DFT results

cubic indium monophosphide in F-43m, [001]–[110] shear strain: +3.6%; TM; strain energy per atom 4.320 meV atom⁻¹; τ_shear 1.428 GPa